Relaxed structures from a DFT study of these cases:
- N on O's site with added F near the interface of amorphous HfO2 on amorphous In2O3
- N on O's site near the interface of amorphous HfO2 on amorphous In2O3

They can include metastable forms and reference structures, such as a clean host or a free molecule. Learned potentials proposed many of the starting structures, and made any amorphous part.

A periodic cell (FHf40In52NO157, charge +2), relaxed in HSE06:
251
Lattice="11 0 0 0 11 0 0 0 26.2338" pbc="T T T"
O 10.904 9.513 0.047
Hf 7.72 8.198 0.246
Hf 5.434 5.614 0.253
O 9.521 7.221 0.331
O 5.842 9.528 0.252
O 10.976 4.566 0.391
In 9.849 0.254 0.621
O 1.081 0.856 0.568
O 3.771 6.584 0.593
O 7.752 0.88 0.727
In 1.721 5.734 0.75
O 2.705 3.718 0.992
O 2.802 9.712 1.154
In 5.741 0.413 1.368
In 0.763 2.908 1.376
In 4.351 8.384 1.503
O 3.787 1.325 1.579
O 6.421 7.318 1.676
O 8.655 9.382 1.712
O 9.926 1.989 1.878
In 7.959 2.861 1.987
O 5.521 4.732 2.041
In 10.682 8.382 1.953
O 1.44 7.292 2.211
In 2.14 0.185 2.473
O 6.108 2.109 2.601
In 4.199 3.149 2.64
O 0.953 4.771 2.87
O 0.23 10.185 3.102
O 8.186 4.691 3.155
O 5.637 10.238 3.175
O 1.344 1.978 3.276
In 6.418 6.028 3.411
In 7.457 9.221 3.354
O 4.247 7.59 3.494
In 10.134 5.386 3.634
O 9.916 7.456 3.75
In 10.305 1.475 3.918
In 2.374 6.506 3.862
O 8.273 1.958 4.019
O 3.454 4.588 4.13
In 6.311 0.984 4.517
O 7.093 7.624 4.543
O 2.682 10.561 4.507
O 4.29 2.082 4.566
In 1.568 3.631 4.61
O 10.395 3.489 4.797
In 4.224 9.095 4.967
O 7.856 10.444 4.957
In 0.81 9.605 5.061
In 8.145 3.691 5.23
O 6.298 5.129 5.384
O 2.264 8.058 5.406
O 1.218 5.597 5.564
O 10.764 0.478 5.666
O 9.128 5.508 5.742
In 8.878 7.548 5.665
In 4.729 3.775 5.759
O 6.623 2.482 6.043
In 3.236 0.938 6.069
O 5.105 10.777 6.092
O 1.85 2.567 6.374
O 10.313 8.89 6.444
In 9.036 10.651 6.595
In 10.739 4.793 6.922
O 4.685 8.128 6.857
In 5.909 6.455 7.02
In 2.487 6.693 7.067
O 4.089 5.29 7.161
O 7.518 7.963 7.305
O 4.233 2.435 7.41
In 0.438 1.521 7.533
O 9.882 2.969 7.535
O 1.953 10.893 7.54
In 6.053 1.549 7.861
In 5.876 9.543 7.882
O 7.492 0.01 7.981
O 1.516 4.947 8.179
O 10.153 0.035 8.375
O 9.996 6.135 8.366
In 2.987 3.611 8.547
O 1.496 7.623 8.586
In 0.341 9.281 8.562
O 6.983 3.061 8.846
O 4.843 0.143 8.977
O 6.54 6.115 9.022
In 8.401 7.138 9.068
O 1.609 2.119 9.386
In 8.932 3.176 9.391
In 2.703 0.217 9.52
O 9.603 8.728 9.745
In 0.638 5.972 9.753
O 6.732 9.337 9.927
In 8.606 10.611 9.939
In 6.089 4.399 10.095
O 4.114 4.05 10.224
O 10.414 4.245 10.223
N 4.147 7.698 10.206
O 3.768 9.057 10.415
O 1.156 10.073 10.366
O 9.139 1.521 10.683
O 3.211 7.003 11.046
In 0.545 2.858 11.134
In 6.12 7.608 11.054
In 5.229 10.53 11.077
O 7.688 3.943 11.35
O 8.078 6.881 11.266
O 3.538 0.695 11.379
O 1.64 4.672 11.54
O 0.469 7.115 11.475
In 1.952 8.69 11.676
F 5.696 5.668 11.906
In 9.691 8.163 11.886
In 3.584 5.147 12.005
O 8.79 10.045 12.111
O 6.531 0.584 12.261
In 7.897 2.112 12.332
O 5.611 8.876 12.685
O 1.077 1.8 12.801
In 3.217 1.95 12.918
In 8.282 5.251 12.929
O 4.417 3.561 13.119
O 10.077 3.969 13.054
In 0.394 5.585 13.05
O 0.21 9.073 13.306
O 3.015 9.039 13.435
O 9.612 6.826 13.541
In 7.133 9.951 13.549
In 10.179 10.799 13.596
O 9.252 1.59 13.915
O 7.111 3.126 14.056
O 3.995 6.045 14.068
O 1.51 4.115 14.313
O 6.954 5.647 14.478
O 3.699 0.912 14.601
Hf 0.122 2.722 14.555
Hf 4.364 8.066 14.581
In 2.202 10.424 14.735
Hf 5.452 4.181 14.775
O 8.866 9.384 14.769
O 0.909 6.546 14.852
O 0.504 0.587 15.102
O 6.253 8.245 15.133
O 6.965 0.295 15.199
Hf 10.506 7.974 15.228
Hf 2.509 5.481 15.562
Hf 7.987 2.173 15.658
O 9.621 3.574 15.706
O 1.203 8.958 15.797
O 3.635 3.807 15.909
O 3.911 9.721 16.027
Hf 4.949 0.6 16.232
O 5.934 2.598 16.242
O 3.407 7.229 16.245
O 9.205 6.478 16.253
Hf 7.147 6.807 16.261
O 9.252 0.812 16.605
O 0.954 2.508 16.555
O 5.713 5.359 16.596
Hf 8.174 10.078 16.639
O 9.954 9.05 17.026
Hf 9.355 4.732 17.332
Hf 0.194 0.862 17.416
O 1.883 5.069 17.417
Hf 2.39 8.592 17.375
O 8.01 3.211 17.529
O 7.31 8.411 17.496
O 6.323 10.847 17.534
O 3.646 1.118 17.615
Hf 2.627 3.117 17.655
Hf 6.242 4.037 17.987
O 1.443 10.372 18.018
O 0.858 7.47 18.135
O 7.624 5.647 18.209
O 4.447 3.404 18.559
O 10.666 4.476 18.753
O 8.552 10.213 18.835
O 1.538 1.703 18.931
O 10.121 1.552 19.032
Hf 10.244 8.611 19.013
Hf 6.565 9.668 19.132
O 3.266 9.046 19.2
Hf 2.956 0.15 19.437
Hf 1.307 5.818 19.365
O 5.851 7.868 19.53
O 2.179 3.889 19.643
O 3.227 6.264 19.65
O 9.042 7.289 19.833
O 4.997 10.748 19.926
Hf 0.269 2.951 20.133
O 6.156 4.499 20.068
Hf 7.164 6.421 20.237
Hf 8.98 0.57 20.431
O 10.577 9.997 20.398
Hf 4.139 3.671 20.533
O 7.255 1.796 20.611
O 0.48 7.527 20.607
Hf 4.061 7.673 20.614
O 3.688 1.705 20.807
O 7.228 10.241 21.047
O 0.336 4.954 21.151
O 2.012 10.717 21.245
O 9.635 2.469 21.326
O 8.48 5.151 21.269
Hf 5.68 0.779 21.553
O 5.5 6.629 21.605
Hf 7.493 3.496 21.827
Hf 9.919 6.564 21.866
Hf 0.904 9.123 21.862
O 1.136 2.486 21.977
O 3.245 4.713 21.978
O 7.851 7.576 22.007
O 5.423 2.863 22.129
O 2.784 8.038 22.131
O 9.305 0.144 22.389
O 10.035 8.536 22.693
O 4.3 10.941 22.741
Hf 2.536 1.09 22.821
Hf 8.061 9.565 22.898
Hf 1.355 4.469 22.995
O 6.517 4.774 23.216
O 0.644 6.468 23.193
Hf 10.277 1.772 23.268
Hf 6.573 6.786 23.44
O 6.811 0.307 23.511
O 8.258 2.766 23.494
Hf 4.477 4.409 23.617
O 6.185 8.822 23.637
O 0.854 0.551 23.749
O 3.051 2.828 23.82
O 9.203 6.277 23.922
O 1.171 8.998 23.927
O 10.799 3.647 23.972
Hf 2.645 7.297 24.123
O 4.662 6.409 24.161
O 2.55 5.231 24.441
Hf 5.054 10.303 24.55
Hf 10.472 7.871 24.752
O 8.586 9.021 24.822
O 3.164 0.456 24.873
O 9.413 1.112 25.007
O 3.537 8.939 24.952
Hf 7.481 1.755 25.084
In 9.435 4.686 25.272
O 4.981 3.918 25.527
O 6.93 6.576 25.492
O 5.518 1.157 25.559
Hf 1.816 10.136 25.601
O 1.246 7.274 25.651
In 3.576 2.276 25.874
O 7.926 3.543 26.162

A periodic cell (Hf40In52NO157, charge +7), relaxed in r2SCAN:
250
Lattice="11 0 0 0 11 0 0 0 26.2338" pbc="T T T"
O 10.886 9.513 0
Hf 5.376 5.512 0.104
Hf 7.743 8.229 0.241
O 9.519 7.228 0.298
O 5.827 9.519 0.298
O 10.88 4.541 0.37
In 9.779 0.242 0.642
O 1.019 0.877 0.575
O 3.757 6.505 0.598
O 7.698 0.968 0.7
In 1.654 5.692 0.74
O 2.682 3.696 0.981
O 2.721 9.741 1.135
In 4.262 8.382 1.329
In 5.781 0.409 1.42
In 0.687 2.897 1.357
O 3.854 1.333 1.616
O 8.672 9.517 1.655
In 7.903 2.959 1.78
O 5.618 4.678 1.908
O 6.673 7.484 1.877
In 10.647 8.427 1.921
O 9.801 1.999 1.981
O 1.357 7.278 2.187
In 2.142 0.211 2.468
In 4.225 3.187 2.62
O 6.247 2.138 2.741
O 0.891 4.734 2.812
O 0.213 10.219 3.125
O 8.219 4.52 3.196
O 1.329 1.99 3.253
In 6.531 5.938 3.304
O 4.208 7.7 3.344
In 7.442 9.032 3.303
O 5.754 10.314 3.33
In 10.119 5.428 3.614
O 9.652 7.461 3.579
In 2.426 6.562 3.773
In 10.346 1.397 3.917
O 3.451 4.653 4.076
In 1.565 3.656 4.539
O 2.706 10.607 4.508
In 6.232 1.057 4.581
O 4.234 2.131 4.56
O 6.846 7.507 4.684
O 8.396 1.43 4.8
O 10.341 3.479 4.837
In 4.279 9.197 4.825
In 0.825 9.595 5.068
O 8.262 9.678 5.106
O 6.261 5.008 5.211
In 8.167 3.633 5.264
O 2.301 8.072 5.339
O 1.137 5.644 5.466
In 8.889 7.732 5.604
O 10.973 0.503 5.699
O 9.084 5.628 5.699
In 4.653 3.805 5.776
In 3.208 0.984 6.07
O 6.529 2.623 6.096
O 5.179 10.912 6.121
In 9.042 0.009 6.425
O 1.877 2.678 6.353
In 5.856 6.65 6.424
O 10.507 8.791 6.592
In 10.689 4.785 6.791
O 4.657 8.293 6.757
In 2.36 6.719 6.962
O 4.099 5.433 7.11
In 0.45 1.67 7.533
O 4.2 2.448 7.519
O 7.33 7.822 7.459
O 9.814 3.058 7.644
O 2.015 10.979 7.607
In 5.942 9.624 7.784
O 7.541 0.124 7.913
In 6.115 1.686 7.892
O 1.458 4.96 8.114
O 10.212 0.129 8.313
O 9.736 5.768 8.505
In 0.544 9.436 8.451
In 3.083 3.816 8.563
O 1.471 7.582 8.636
In 8.683 7.429 8.898
O 4.882 0.155 9.004
O 6.897 3.133 9.116
O 1.642 2.28 9.344
In 8.836 3.752 9.417
In 2.832 0.527 9.498
O 4.051 8.6 9.553
In 0.591 5.911 9.729
O 9.808 8.917 9.806
In 8.739 10.865 9.839
O 6.88 9.569 9.886
O 4.256 4.279 10.234
O 5.23 6.872 10.171
N 4.181 7.593 10.209
O 1.497 10.139 10.313
O 10.384 4.386 10.597
O 9.509 1.686 10.684
In 5.82 3.161 10.946
In 0.464 2.689 11.044
O 8.236 6.843 10.954
O 3.273 7.218 11.022
In 5.429 10.884 11.03
O 3.784 1.178 11.324
In 6.71 8.058 11.257
O 7.633 4.104 11.511
O 1.728 4.595 11.465
O 0.582 7.083 11.477
O 6.719 1.348 11.582
In 9.759 8.142 11.845
In 1.777 8.816 11.798
In 3.601 5.158 12.008
O 8.602 9.976 12.19
In 8.401 2.308 12.375
O 5.569 9.254 12.433
O 0.996 1.652 12.787
In 0.396 5.428 12.921
O 4.674 3.56 12.956
In 3.067 2.14 13.078
O 10.046 3.84 13.194
In 8.311 5.162 13.178
O 0.189 9.033 13.244
O 3.05 9.095 13.378
O 9.592 6.789 13.461
In 10.15 10.707 13.683
In 7.132 9.77 13.768
O 3.827 6.117 13.872
O 9.318 1.502 14.043
O 1.685 3.881 14.14
O 7.291 3.173 14.155
O 6.745 5.708 14.37
O 3.763 0.907 14.57
Hf 0.167 2.613 14.621
Hf 4.23 8.038 14.64
Hf 5.526 4.06 14.829
O 0.805 6.286 14.821
O 8.921 9.258 14.837
In 2.251 10.434 14.825
O 6.186 8.177 14.873
O 6.998 0.248 15.179
O 0.512 0.489 15.155
Hf 10.516 7.833 15.273
Hf 2.491 5.364 15.524
O 1.262 8.789 15.711
Hf 8.037 2.11 15.752
O 9.689 3.501 15.788
O 3.681 3.731 15.795
O 3.921 9.656 16.036
O 5.971 2.514 16.25
O 9.127 6.386 16.155
Hf 7.108 6.758 16.241
O 3.415 7.099 16.231
Hf 4.98 0.577 16.271
O 1.027 2.436 16.532
O 9.306 0.745 16.635
O 5.737 5.263 16.573
Hf 8.251 10.018 16.727
O 9.964 8.893 17.047
O 7.145 8.4 17.338
Hf 9.354 4.698 17.371
O 1.907 4.982 17.365
Hf 2.377 8.479 17.421
Hf 0.236 0.815 17.464
O 3.638 1.063 17.599
O 8.036 3.157 17.595
O 6.383 10.883 17.551
Hf 2.644 3.046 17.687
Hf 6.278 4.001 18.048
O 1.444 10.271 17.967
O 0.849 7.362 18.098
O 7.611 5.649 18.18
O 4.466 3.36 18.526
O 10.69 4.429 18.741
O 8.557 10.095 18.832
O 1.549 1.639 18.932
O 10.121 1.499 19.031
Hf 10.276 8.55 19.058
Hf 6.523 9.642 19.146
O 3.26 8.981 19.2
Hf 1.319 5.755 19.387
Hf 2.955 0.08 19.462
O 5.849 7.828 19.51
O 2.188 3.828 19.621
O 3.243 6.219 19.598
O 9.037 7.246 19.806
O 4.978 10.707 19.913
O 6.153 4.477 20.073
Hf 0.256 2.9 20.153
Hf 7.155 6.404 20.266
Hf 8.961 0.534 20.433
O 10.59 9.973 20.4
Hf 4.137 3.62 20.52
O 7.233 1.761 20.567
O 0.502 7.481 20.589
Hf 4.064 7.599 20.636
O 3.683 1.659 20.788
O 7.214 10.209 21.024
O 0.349 4.91 21.137
O 8.495 5.111 21.24
O 2.016 10.666 21.236
O 9.607 2.44 21.308
Hf 5.668 0.751 21.56
O 5.505 6.595 21.632
Hf 7.508 3.457 21.795
O 3.237 4.691 21.929
Hf 9.909 6.524 21.866
Hf 0.912 9.078 21.866
O 1.116 2.423 21.963
O 7.84 7.558 21.973
O 5.415 2.831 22.119
O 2.781 7.96 22.143
O 9.286 0.118 22.379
O 10.034 8.51 22.669
O 4.28 10.883 22.729
Hf 2.52 1.049 22.827
Hf 8.055 9.529 22.887
Hf 1.351 4.425 22.998
O 6.54 4.738 23.205
O 0.557 6.402 23.224
Hf 10.259 1.731 23.275
O 6.785 0.293 23.468
O 8.261 2.738 23.46
Hf 4.481 4.367 23.548
Hf 6.645 6.739 23.478
O 6.196 8.779 23.666
O 0.834 0.501 23.767
O 3.011 2.808 23.778
O 10.782 3.614 23.948
O 9.062 6.293 23.882
O 1.197 8.957 23.913
O 4.707 6.334 24.208
Hf 2.664 7.267 24.151
O 2.557 5.207 24.418
Hf 5.042 10.275 24.545
Hf 10.466 7.863 24.741
O 8.601 9.046 24.801
O 3.146 0.43 24.854
O 9.371 1.107 25.014
Hf 7.422 1.732 25.012
O 3.553 8.887 25.026
In 9.394 4.681 25.187
O 4.963 3.804 25.442
O 5.492 1.097 25.554
O 6.892 6.595 25.573
O 1.24 7.245 25.643
Hf 1.762 10.142 25.573
In 3.533 2.237 25.866
O 7.812 3.601 26.026

A periodic cell (Hf40In52NO157, charge +5), relaxed in r2SCAN:
250
Lattice="11 0 0 0 11 0 0 0 26.2338" pbc="T T T"
O 10.918 9.525 0.023
Hf 5.404 5.542 0.178
O 5.869 9.541 0.247
O 9.535 7.237 0.321
Hf 7.742 8.247 0.25
O 10.939 4.61 0.432
In 9.826 0.251 0.621
O 1.105 0.862 0.55
O 3.797 6.581 0.61
O 7.731 0.925 0.733
In 1.719 5.762 0.763
O 2.718 3.743 0.978
O 2.83 9.715 1.155
In 0.771 2.909 1.322
In 5.742 0.415 1.373
In 4.394 8.389 1.492
O 3.8 1.337 1.576
O 8.693 9.465 1.701
O 9.931 2.018 1.851
O 6.557 7.524 1.859
In 10.674 8.427 1.937
In 7.954 2.87 1.964
O 5.548 4.755 2.001
O 1.438 7.366 2.213
In 2.168 0.201 2.459
O 6.109 2.121 2.635
In 4.211 3.163 2.634
O 0.999 4.837 2.868
O 0.219 10.254 3.104
O 8.171 4.686 3.152
O 5.614 10.223 3.222
O 1.368 2.002 3.254
In 7.428 9.107 3.321
In 6.376 6.042 3.419
O 4.28 7.535 3.493
In 10.121 5.407 3.56
O 9.824 7.495 3.711
In 2.386 6.51 3.829
In 10.337 1.442 3.871
O 8.303 1.903 4.028
O 3.498 4.589 4.138
In 6.347 0.949 4.503
O 2.709 10.564 4.502
O 4.285 2.056 4.586
In 1.595 3.637 4.581
O 6.979 7.605 4.69
O 10.419 3.51 4.778
In 4.265 9.1 4.925
In 0.828 9.605 5.033
O 7.856 10.334 4.979
In 8.16 3.674 5.199
O 6.307 5.075 5.384
O 2.281 8.078 5.392
O 1.251 5.617 5.545
In 8.878 7.579 5.648
O 10.806 0.494 5.672
O 9.11 5.527 5.714
In 4.734 3.742 5.776
O 6.635 2.454 6.04
In 3.233 0.935 6.064
O 5.143 10.794 6.157
O 1.88 2.621 6.406
O 10.349 8.891 6.475
In 9.061 10.684 6.574
In 10.742 4.779 6.826
In 5.926 6.492 6.9
O 4.639 8.123 6.883
In 2.482 6.693 7.024
O 4.12 5.28 7.213
O 7.508 7.956 7.332
In 0.444 1.545 7.508
O 4.228 2.414 7.496
O 9.847 2.955 7.472
O 1.962 10.907 7.557
In 6.054 1.507 7.819
In 5.919 9.53 7.826
O 7.532 0.021 8.031
O 1.47 4.964 8.154
O 10.034 6.185 8.265
O 10.188 0.042 8.39
In 2.962 3.667 8.523
In 0.388 9.257 8.5
O 1.611 7.618 8.661
O 6.94 3.079 8.821
O 4.823 0.095 9.021
In 8.442 7.117 9.021
O 6.42 6.279 9.165
In 8.907 3.16 9.304
O 1.583 2.193 9.429
In 2.686 0.353 9.508
In 0.578 5.977 9.727
O 9.632 8.704 9.76
O 6.735 9.308 9.901
In 8.693 10.623 9.93
In 6.043 4.412 10.039
O 3.782 8.674 10.08
O 10.281 4.307 10.221
O 4.056 4.285 10.266
O 1.197 10.098 10.315
N 4.083 7.609 10.595
O 9.159 1.578 10.709
In 6.32 7.594 11.008
In 5.348 10.598 11.028
In 0.387 2.876 11.172
O 8.144 6.738 11.263
O 3.196 7.077 11.317
O 3.512 0.467 11.436
O 7.481 3.989 11.441
O 1.554 4.713 11.45
O 0.462 7.146 11.473
In 1.713 8.862 11.826
In 9.637 8.136 11.909
O 8.722 10.028 12.108
In 3.431 4.966 12.173
O 6.487 0.619 12.367
In 7.878 2.13 12.356
O 5.572 8.865 12.47
O 1.099 1.781 12.777
In 3.234 1.85 12.909
O 10.1 3.918 12.999
In 8.294 5.162 13.035
In 0.364 5.6 13.047
O 4.522 3.456 13.07
O 0.157 9.073 13.312
O 3.015 9.071 13.409
O 9.589 6.8 13.561
In 7.064 9.896 13.597
In 10.105 10.786 13.66
O 9.273 1.618 13.919
O 3.952 6.027 13.974
O 7.208 3.211 14.104
O 1.574 4.101 14.201
O 6.799 5.729 14.355
O 3.737 0.897 14.622
Hf 0.165 2.7 14.563
Hf 4.303 8.059 14.605
Hf 5.459 4.145 14.808
O 8.854 9.345 14.782
In 2.225 10.443 14.831
O 0.87 6.494 14.882
O 6.223 8.279 14.978
O 0.501 0.575 15.095
O 7.001 0.298 15.208
Hf 10.493 7.953 15.281
Hf 2.484 5.444 15.582
Hf 8.027 2.173 15.691
O 9.668 3.602 15.694
O 1.228 8.903 15.782
O 3.64 3.79 15.872
O 3.931 9.685 16.035
O 5.955 2.583 16.236
O 9.16 6.476 16.212
Hf 7.13 6.824 16.219
O 3.424 7.177 16.227
Hf 4.986 0.612 16.267
O 0.995 2.498 16.523
O 9.292 0.813 16.596
O 5.741 5.339 16.569
Hf 8.191 10.089 16.672
O 9.953 9.02 17.033
Hf 9.363 4.749 17.345
Hf 0.218 0.867 17.441
O 1.874 5.047 17.411
O 7.223 8.422 17.401
Hf 2.393 8.547 17.415
O 8.042 3.208 17.539
O 3.657 1.119 17.616
O 6.354 10.885 17.56
Hf 2.639 3.098 17.684
Hf 6.277 4.047 18.017
O 1.465 10.351 17.978
O 0.851 7.441 18.124
O 7.626 5.669 18.189
O 4.46 3.431 18.535
O 10.669 4.479 18.756
O 8.556 10.181 18.824
O 1.541 1.694 18.927
O 10.119 1.551 19.026
Hf 10.255 8.609 19.037
O 3.265 9.029 19.211
Hf 6.55 9.664 19.151
Hf 1.309 5.811 19.398
Hf 2.967 0.133 19.452
O 5.853 7.855 19.517
O 2.184 3.879 19.641
O 3.237 6.26 19.623
O 9.031 7.299 19.81
O 4.995 10.74 19.921
O 6.167 4.504 20.069
Hf 0.262 2.948 20.151
Hf 7.165 6.427 20.26
Hf 8.97 0.572 20.43
O 10.587 10.01 20.399
Hf 4.144 3.669 20.527
O 7.247 1.796 20.58
O 0.488 7.522 20.61
Hf 4.074 7.645 20.637
O 3.691 1.706 20.787
O 7.23 10.235 21.037
O 0.347 4.953 21.158
O 2.018 10.712 21.232
O 9.615 2.484 21.321
O 8.5 5.146 21.256
Hf 5.681 0.784 21.562
O 5.515 6.625 21.634
Hf 7.518 3.488 21.815
Hf 9.914 6.562 21.881
Hf 0.913 9.126 21.87
O 1.125 2.477 21.974
O 3.245 4.724 21.958
O 7.858 7.579 21.992
O 5.425 2.868 22.126
O 2.782 8.004 22.138
O 9.297 0.154 22.381
O 10.04 8.547 22.69
O 4.291 10.918 22.721
Hf 2.525 1.078 22.825
Hf 8.065 9.568 22.897
Hf 1.353 4.458 23.019
O 6.547 4.766 23.221
O 0.574 6.439 23.245
Hf 10.268 1.77 23.278
O 6.801 0.316 23.48
O 8.262 2.77 23.49
Hf 6.65 6.765 23.485
Hf 4.493 4.402 23.576
O 0.838 0.532 23.738
O 6.209 8.803 23.654
O 3.026 2.834 23.797
O 9.094 6.307 23.914
O 1.2 8.99 23.918
O 10.797 3.645 23.999
Hf 2.681 7.298 24.14
O 4.712 6.374 24.202
O 2.564 5.237 24.443
Hf 5.066 10.299 24.535
O 3.159 0.441 24.848
Hf 10.484 7.885 24.751
O 8.609 9.061 24.824
O 9.39 1.116 25.008
O 3.574 8.921 24.969
Hf 7.457 1.777 25.077
In 9.412 4.715 25.277
O 5.508 1.143 25.546
O 4.983 3.853 25.478
O 6.915 6.601 25.585
Hf 1.832 10.116 25.606
O 1.274 7.307 25.659
In 3.55 2.258 25.856
O 7.876 3.576 26.143

A periodic cell (Hf40In52NO157, charge +4, net moment 1 μB), relaxed in r2SCAN:
250
Lattice="11 0 0 0 11 0 0 0 26.2338" pbc="T T T"
O 10.921 9.523 0.025
Hf 5.409 5.553 0.188
Hf 7.74 8.246 0.243
O 5.875 9.541 0.238
O 9.536 7.234 0.315
O 10.948 4.608 0.423
In 9.832 0.252 0.617
O 1.107 0.859 0.551
O 3.8 6.59 0.612
O 7.736 0.922 0.728
In 1.723 5.765 0.762
O 2.717 3.744 0.98
O 2.835 9.71 1.157
In 0.771 2.912 1.333
In 5.744 0.415 1.368
In 4.405 8.392 1.514
O 3.796 1.333 1.573
O 8.69 9.457 1.695
O 6.545 7.505 1.843
O 9.931 2.016 1.851
In 10.67 8.421 1.942
In 7.953 2.87 1.969
O 5.543 4.754 2.006
O 1.436 7.359 2.218
In 2.166 0.195 2.465
O 6.105 2.117 2.628
In 4.207 3.156 2.637
O 0.989 4.831 2.871
O 0.216 10.247 3.105
O 8.165 4.683 3.156
O 5.612 10.21 3.197
O 1.365 1.997 3.258
In 7.431 9.103 3.319
In 6.375 6.033 3.432
O 4.275 7.525 3.506
In 10.114 5.404 3.576
O 9.815 7.495 3.715
In 2.377 6.502 3.842
In 10.327 1.435 3.873
O 8.292 1.905 4.02
O 3.492 4.574 4.14
In 6.337 0.937 4.504
O 2.7 10.553 4.502
O 4.287 2.037 4.584
In 1.584 3.632 4.592
O 6.98 7.606 4.679
O 10.411 3.498 4.77
In 4.254 9.079 4.951
In 0.816 9.604 5.048
O 7.854 10.346 4.962
In 8.162 3.657 5.219
O 6.31 5.065 5.399
O 2.27 8.071 5.399
O 1.249 5.612 5.553
O 10.78 0.485 5.673
O 9.114 5.522 5.705
In 8.86 7.571 5.666
In 4.735 3.725 5.777
In 3.225 0.918 6.071
O 6.634 2.427 6.052
O 5.126 10.752 6.152
O 1.866 2.604 6.405
O 10.329 8.886 6.475
In 9.034 10.665 6.586
In 10.736 4.794 6.845
O 4.614 8.082 6.907
In 5.916 6.453 6.954
In 2.496 6.699 7.049
O 4.102 5.249 7.208
O 7.488 7.953 7.339
In 0.422 1.536 7.51
O 4.218 2.393 7.476
O 9.828 2.964 7.458
O 1.94 10.893 7.551
In 6.034 1.479 7.838
In 5.875 9.5 7.877
O 7.505 10.985 8.042
O 1.466 4.957 8.156
O 10.003 6.181 8.283
O 10.157 0.044 8.391
In 2.94 3.632 8.514
In 0.367 9.262 8.524
O 1.578 7.618 8.654
O 6.935 3.036 8.835
O 4.806 0.084 9.023
O 6.446 6.205 9.122
In 8.411 7.122 9.053
In 8.899 3.172 9.3
O 1.543 2.169 9.408
In 2.664 0.321 9.52
In 0.582 5.967 9.73
O 9.611 8.708 9.758
O 6.705 9.274 9.937
In 8.654 10.626 9.944
In 6.027 4.378 10.038
O 4.047 4.185 10.247
O 10.274 4.307 10.223
O 1.162 10.095 10.342
O 3.76 8.862 10.38
N 4.094 7.602 10.515
O 9.181 1.593 10.71
In 6.222 7.566 11.045
In 5.25 10.527 11.073
In 0.357 2.844 11.16
O 8.093 6.782 11.289
O 3.185 6.996 11.289
O 3.505 0.595 11.423
O 7.482 3.996 11.435
O 1.55 4.65 11.469
O 0.456 7.119 11.468
In 1.824 8.776 11.761
In 9.662 8.148 11.899
In 3.45 5.021 12.108
O 8.777 10.052 12.092
O 6.522 0.588 12.288
In 7.872 2.135 12.35
O 5.609 8.851 12.601
O 1.034 1.751 12.789
In 3.181 1.926 12.923
O 10.079 3.927 13.009
In 8.29 5.195 13.014
In 0.37 5.584 13.039
O 4.506 3.504 13.063
O 0.213 9.072 13.284
O 3.044 9.079 13.42
O 9.601 6.815 13.554
In 7.124 9.929 13.574
In 10.192 10.817 13.585
O 9.264 1.605 13.921
O 3.988 6.029 13.987
O 7.19 3.209 14.094
O 1.568 4.083 14.22
O 6.815 5.743 14.365
O 3.724 0.93 14.609
Hf 0.145 2.706 14.572
Hf 4.364 8.071 14.57
Hf 5.457 4.17 14.793
O 8.897 9.384 14.76
In 2.232 10.441 14.791
O 0.884 6.5 14.863
O 0.511 0.581 15.115
O 6.266 8.309 15.069
O 6.995 0.314 15.194
Hf 10.508 7.972 15.253
Hf 2.502 5.466 15.565
Hf 8.017 2.176 15.683
O 9.652 3.608 15.692
O 1.232 8.917 15.778
O 3.643 3.801 15.872
O 3.938 9.707 16.023
Hf 4.979 0.612 16.244
O 5.954 2.595 16.238
O 9.177 6.484 16.214
Hf 7.143 6.833 16.237
O 3.437 7.2 16.21
O 0.977 2.514 16.538
O 9.281 0.819 16.606
O 5.746 5.35 16.574
Hf 8.195 10.088 16.646
O 9.965 9.034 17.022
Hf 9.366 4.753 17.341
Hf 0.217 0.865 17.43
O 1.892 5.065 17.404
Hf 2.411 8.562 17.389
O 8.044 3.212 17.541
O 7.285 8.414 17.454
O 6.35 10.866 17.537
O 3.662 1.127 17.609
Hf 2.64 3.109 17.669
Hf 6.275 4.047 18.006
O 1.47 10.358 17.982
O 0.868 7.456 18.122
O 7.635 5.668 18.198
O 4.46 3.433 18.535
O 10.678 4.489 18.75
O 8.567 10.201 18.82
O 1.548 1.698 18.924
O 10.126 1.56 19.025
Hf 10.264 8.617 19.023
Hf 6.568 9.668 19.137
O 3.276 9.032 19.201
Hf 2.973 0.14 19.437
Hf 1.319 5.822 19.385
O 5.859 7.864 19.52
O 2.186 3.886 19.635
O 3.25 6.255 19.634
O 9.052 7.299 19.815
O 5.004 10.75 19.91
Hf 0.27 2.955 20.14
O 6.17 4.508 20.067
Hf 7.172 6.431 20.249
Hf 8.978 0.579 20.423
O 10.593 10.013 20.394
Hf 4.146 3.679 20.522
O 7.253 1.802 20.579
O 0.501 7.531 20.607
Hf 4.08 7.655 20.63
O 3.697 1.713 20.785
O 7.235 10.241 21.034
O 0.352 4.963 21.153
O 2.027 10.716 21.227
O 9.622 2.493 21.318
O 8.501 5.153 21.258
Hf 5.683 0.789 21.55
O 5.521 6.627 21.629
Hf 7.519 3.493 21.812
Hf 9.921 6.571 21.869
Hf 0.919 9.134 21.864
O 1.132 2.486 21.97
O 3.247 4.725 21.962
O 7.862 7.587 21.987
O 5.429 2.873 22.123
O 2.791 8.013 22.137
O 9.303 0.16 22.377
O 10.046 8.553 22.686
O 4.299 10.926 22.718
Hf 2.53 1.083 22.818
Hf 8.069 9.573 22.891
Hf 1.355 4.467 23.012
O 6.549 4.768 23.223
O 0.584 6.449 23.24
Hf 10.273 1.778 23.27
O 6.809 0.318 23.483
O 8.264 2.773 23.487
Hf 6.649 6.769 23.473
Hf 4.496 4.406 23.579
O 6.212 8.807 23.648
O 0.841 0.538 23.726
O 3.034 2.835 23.798
O 9.105 6.311 23.908
O 1.203 8.995 23.916
O 10.799 3.652 23.992
Hf 2.683 7.301 24.134
O 4.711 6.381 24.194
O 2.564 5.24 24.443
Hf 5.07 10.303 24.532
Hf 10.487 7.888 24.747
O 3.159 0.441 24.847
O 8.612 9.062 24.82
O 9.398 1.121 25.004
O 3.578 8.925 24.962
Hf 7.463 1.777 25.073
In 9.415 4.721 25.276
O 5.51 1.149 25.543
O 4.981 3.866 25.485
O 6.919 6.6 25.573
Hf 1.838 10.113 25.609
O 1.279 7.312 25.658
In 3.551 2.261 25.856
O 7.883 3.576 26.143
